Simulation summary

At the HSE06 on r2SCAN geometries level, a Ga atom (neighbours O at 1.79, 1.83, 1.88 and 1.89 Å; nearest metal Ga at 3.08 Å; 4.19 Å from the defect) at interstitial H (charge 0; as H on metal; nearest metals Zn at 1.7 Å, Zn at 2.7 Å, Zn at 2.8 Å, Ga at 2.9 Å and Zn at 3.0 Å) in amorphous InGaZnO4 (remark: a learned potential made the glass; this form is never the stable one in HSE06) shows a s-projected atomic spin population (PAW sphere) of 0.001 electrons, a n_p↑ − n_p↓ within the atomic PAW sphere of 0.004 electrons and a spin-up minus spin-down d occupation in the atom's PAW sphere of 0.002 electrons.

According to CCSD(T)//ωB97X-D3(BJ), the gas-phase reaction of Al(NCO) with a free electron to produce Al and the NCO⁻ anion (remark: not checked against measurements) has a 0 K thermochemical limit for the reaction of 1.71 eV.

According to ωB97M(2)//PBE0-D3(BJ), the gas-phase reaction Si(CH2SiMe3)Cl3 → SiCl3 + CH2SiMe3 has a bond dissociation enthalpy (BDE) at 298 K of 405.7 kJ mol⁻¹.

According to LDA, an antiparallel bilayer of H-MoTe2 in AbA BaB stacking (sites lettered from the bottom, anions in capitals) (remark: not checked against measurements) has a valence band edge referenced to the upper vacuum level of -5.018 eV and a CBM vs. vacuum (top surface) of -4.125 eV.

At the rev-vdW-DF2//r2SCAN+rVV10 level, the reaction O-H* + TaCl5 → O-TaCl4* + HCl (first ligand exchange) on hydroxylated monoclinic HfO2(001) with 7.6 bridging OH/nm² (1.06 nm² cell) (remark: r2SCAN+rVV10 missed its lab check on barriers; a lower path may exist; other bonds change too) shows an activation energy of the reverse reaction starting from the adsorbed products of 0.67 eV.

At the HSE06 + transition-state theory with r2SCAN prefactors level, an O vacancy in amorphous In-Ga-Zn oxide (In:Ga:Zn = 4:1:1) (mean over samples) (remark: a learned potential made the glass; not checked against measurements) shows an effective activation energy of defect diffusion, charge state +2, 100 to 400 °C of 1.36 eV.

According to RPBE, C2H2 adsorbate on the clean (0001) surface of cobalt (coverage 1.19 per nm², intact) (remark: the same calculation in r2SCAN+rVV10 missed its lab check) has an adsorption energy (negative if bound) of -2.13 eV.

According to r2SCAN on r2SCAN+rVV10 geometries, one H2O molecule in SiO2 in non-crystalline form (at one cell's lowest site, centred 2.94 Å from the nearest atom of the undisturbed glass, closest contact H to O 2.23 Å) (remark: not checked against measurements; a learned potential made the glass) has an E(host + dissolved gas) − E(host) − E(free gas) of -0.40 eV.

At the transition-state theory on rev-vdW-DF2//r2SCAN+rVV10 level, the reaction O-H* + SiMe3(NMe2) → O-SiMe3* + HNMe2 (SiMe3(NMe2) = (dimethylamino)trimethylsilane) on Cu2O(100) model of the Cu native oxide, with 5.6 bridging OH sites per nm² (1.43 nm² cell, gas at 10 Pa) (remark: not checked against measurements) shows an Arrhenius activation energy for desorption of the gaseous product at 250 °C of 0.53 eV and a log10 of the desorption rate constant of the gaseous product in s⁻¹ at 250 °C of 11.7.

According to ωB97M(2)//PBE0-D3(BJ), the gas-phase reaction SiMe3Et → SiMe2Et + Me has a bond dissociation enthalpy (BDE) at 298 K of 392.6 kJ mol⁻¹.

According to r²SCAN, an O atom (neighbours Ga at 1.84 Å (which has 3 O), Ga at 1.88 Å (4 O), Zn at 1.97 Å (4 O); 2.86 Å from the defect) at an O vacancy holding one H (charge 0; as H on metal; the missing O was bonded to 3 Ga; nearest metals Ga at 1.7 Å, Ga at 1.9 Å, Ga at 2.2 Å, Zn at 3.1 Å and Ga at 3.1 Å) in gallium zinc oxide (amorphous, 2 Ga per 1 Zn) (remark: a learned potential made the glass; this form is never the stable one in HSE06) has a s-projected atomic spin population (PAW sphere) of 0.007 electrons and a n_p↑ − n_p↓ within the atomic PAW sphere of 0.067 electrons.

According to r2SCAN-D4//ωB97X-D3(BJ), the gas-phase dissociation TeH(OSiMe3) → TeH + OSiMe3 (remark: not checked against measurements) has a 0 K bond dissociation energy of 2.45 eV.